rev-vdW-DF2 run on an adlayer of atomic H on Mo(111), 1.2 nm² cell finished: work function (0.8 per nm²) = 4.28 eV, mean Bader charge per adsorbate (0.8 per nm²) = -0.44 e, work function (2.5 per nm²) = 4.30 eV, mean Bader charge per adsorbate (2.5 per nm²) = -0.44 e, work function (5.8 per nm²) = 4.37 eV, mean Bader charge per adsorbate (5.8 per nm²) = -0.43 e
RPBE on rescaled r²SCAN geometries run on NiSi2 (Fm-3m, #225), free-standing 1.79 nm thick (100) film, 13-atomic-layer slab with two Si-terminated surfaces (remark: this method missed its lab check on elements' work functions) finished: work function = 4.67 eV